Cs₂LaLuS₄ (#164) by r2SCAN+rVV10 -> D_calc 4.94 g cm⁻³, decomposition energy ΔE_d (compound minus competing phases) 28 meV atom⁻¹, cohesive energy (E_coh) 4.97 eV per atom
Nb₂PTe₂ (#164) by r2SCAN+rVV10 -> D_calc 6.88 g cm⁻³, decomposition energy ΔE_d (compound minus competing phases) 36 meV atom⁻¹, cohesive energy (E_coh) 5.16 eV per atom, DOS(E_F) 0.41 per eV per atom
VOBr (#59) by r2SCAN+rVV10 -> D_calc 4.54 g cm⁻³, decomposition energy ΔE_d (compound minus competing phases) 16 meV atom⁻¹, cohesive energy (E_coh) 5.09 eV per atom [observed: density 4.53 g/cm³ (X-ray density)]
Ti₆RuPb₂ (#189) by r2SCAN meta-GGA -> D_calc 8.00 g cm⁻³, decomposition energy ΔE_d (compound minus competing phases) 97 meV atom⁻¹, cohesive energy (E_coh) 4.65 eV per atom, DOS(E_F) 1.06 per eV per atom
BaPtF₆ (#148) by r2SCAN meta-GGA -> D_calc 6.52 g cm⁻³, decomposition energy ΔE_d (compound minus competing phases) -207 meV atom⁻¹, cohesive energy (E_coh) 4.30 eV per atom
CaLa₂Sn (#123) by r2SCAN meta-GGA -> D_calc 5.64 g cm⁻³, decomposition energy ΔE_d (compound minus competing phases) 73 meV atom⁻¹, cohesive energy (E_coh) 3.79 eV per atom, DOS(E_F) 1.01 per eV per atom
I-Cu₂WS₄ by r2SCAN meta-GGA -> D_calc 4.68 g cm⁻³, decomposition energy ΔE_d (compound minus competing phases) 7 meV atom⁻¹, cohesive energy (E_coh) 4.49 eV per atom
MoCoB₄ (#51) by r2SCAN meta-GGA -> D_calc 6.38 g cm⁻³, cohesive energy (E_coh) 6.00 eV per atom, DOS(E_F) 0.268 per eV per atom
CdClF (#166) by rev-vdW-DF2 -> D_calc 4.83 g cm⁻³, decomposition energy ΔE_d (compound minus competing phases) 1 meV atom⁻¹
K2AuScI6 (P4/mmm) by r2SCAN+rVV10 -> D_calc 4.53 g cm⁻³, decomposition energy ΔE_d (compound minus competing phases) 152 meV atom⁻¹, cohesive energy (E_coh) 2.97 eV per atom
SrCe₂N₃ (#164) by r2SCAN meta-GGA -> D_calc 6.66 g cm⁻³, cohesive energy (E_coh) 5.51 eV per atom, DOS(E_F) 0.799 per eV per atom
Cs₂GeI₃Cl (#44) by r2SCAN+rVV10 -> D_calc 4.13 g cm⁻³, decomposition energy ΔE_d (compound minus competing phases) 10 meV atom⁻¹, cohesive energy (E_coh) 2.94 eV per atom
ScRhTe (#216) by r2SCAN meta-GGA -> D_calc 7.40 g cm⁻³, cohesive energy (E_coh) 5.11 eV per atom
NaCaC₂ (#44) by r2SCAN meta-GGA -> D_calc 2.07 g cm⁻³, decomposition energy ΔE_d (compound minus competing phases) 236 meV atom⁻¹, DOS(E_F) 0.23 per eV per atom
BiAsO₄ (#31) by r2SCAN meta-GGA -> D_calc 6.60 g cm⁻³, decomposition energy ΔE_d (compound minus competing phases) 37 meV atom⁻¹, cohesive energy (E_coh) 4.14 eV per atom [observed: BiAsO4 (monoclinic, P21/c): density 7.14 g/cm³ (298 K)]
CuAsTe (#14) by rev-vdW-DF2 -> D_calc 6.06 g cm⁻³, DOS(E_F) 0.223 per eV per atom
GdIrSnH₂ (#194) by r2SCAN meta-GGA -> D_calc 10.65 g cm⁻³, decomposition energy ΔE_d (compound minus competing phases) 26 meV atom⁻¹, cohesive energy (E_coh) 4.45 eV per atom, DOS(E_F) 0.40 per eV per atom
SrPdZn₂ (#63) by r2SCAN meta-GGA -> D_calc 6.24 g cm⁻³, decomposition energy ΔE_d (compound minus competing phases) 14 meV atom⁻¹, cohesive energy (E_coh) 2.69 eV per atom, DOS(E_F) 0.54 per eV per atom
LaBiSe (#129) by rev-vdW-DF2 -> D_calc 8.06 g cm⁻³, DOS(E_F) 0.096 per eV per atom
LaAlBr (#164) by r2SCAN+rVV10 -> D_calc 4.49 g cm⁻³, decomposition energy ΔE_d (compound minus competing phases) 18 meV atom⁻¹, cohesive energy (E_coh) 4.47 eV per atom, DOS(E_F) 0.44 per eV per atom
rocksalt CrS by r2SCAN meta-GGA -> D_calc 4.33 g cm⁻³, decomposition energy ΔE_d (compound minus competing phases) 2 meV atom⁻¹, cohesive energy (E_coh) 4.11 eV per atom, DOS(E_F) 0.38 per eV per atom [observed: CrS (phase not stated): density 4.09 g/cm³, cohesive energy 824 kJ/mol (heats of formation)]
RhTaO₄ (#109) by r2SCAN meta-GGA -> D_calc 8.58 g cm⁻³, cohesive energy (E_coh) 6.31 eV per atom
CaSO₄ (#23) by r2SCAN meta-GGA -> D_calc 2.69 g cm⁻³, decomposition energy ΔE_d (compound minus competing phases) 18 meV atom⁻¹, cohesive energy (E_coh) 5.11 eV per atom [observed: CaSO4 (Cmcm): cohesive energy 4.9883 eV per atom (298 K, standard enthalpy of atomisation); CaSO4 (anhydrite, Cmcm): density 2.963 g/cm³ (299 K)]
Tl2HgGeS4 (I-42m) by r2SCAN+rVV10 -> D_calc 6.84 g cm⁻³, decomposition energy ΔE_d (compound minus competing phases) 7 meV atom⁻¹, cohesive energy (E_coh) 3.15 eV per atom
chalcopyrite AgAlS₂ by r2SCAN+D4 -> D_calc 3.94 g cm⁻³, decomposition energy ΔE_d (compound minus competing phases) -67 meV atom⁻¹ [observed: density 3.94 g/cm³ (chalcopyrite)]
Li₂MgSi (#225) by r2SCAN meta-GGA -> D_calc 1.81 g cm⁻³, decomposition energy ΔE_d (compound minus competing phases) 94 meV atom⁻¹, cohesive energy (E_coh) 2.57 eV per atom, DOS(E_F) 0.16 per eV per atom
Nb₂CN (#166) by r2SCAN meta-GGA -> D_calc 7.94 g cm⁻³, decomposition energy ΔE_d (compound minus competing phases) 58 meV atom⁻¹, DOS(E_F) 0.29 per eV per atom
LaIrGe (#187) by r2SCAN meta-GGA -> D_calc 9.88 g cm⁻³, decomposition energy ΔE_d (compound minus competing phases) 74 meV atom⁻¹, cohesive energy (E_coh) 5.85 eV per atom, DOS(E_F) 0.93 per eV per atom
Li₈MgNp₂O₁₂ (#2) by r2SCAN meta-GGA -> D_calc 5.36 g cm⁻³, decomposition energy ΔE_d (compound minus competing phases) 46 meV atom⁻¹, cohesive energy (E_coh) 4.98 eV per atom
RbNaTe (P-62m) by r2SCAN+rVV10 -> D_calc 3.64 g cm⁻³, decomposition energy ΔE_d (compound minus competing phases) 47 meV atom⁻¹, cohesive energy (E_coh) 2.65 eV per atom
LaVTcB₆ (#44) by r2SCAN meta-GGA -> D_calc 6.39 g cm⁻³, decomposition energy ΔE_d (compound minus competing phases) 44 meV atom⁻¹, cohesive energy (E_coh) 6.38 eV per atom, DOS(E_F) 0.39 per eV per atom
La₃Th₂Sn₃C (#193) by r2SCAN+rVV10 -> D_calc 7.93 g cm⁻³, cohesive energy (E_coh) 5.51 eV per atom, DOS(E_F) 0.53 per eV per atom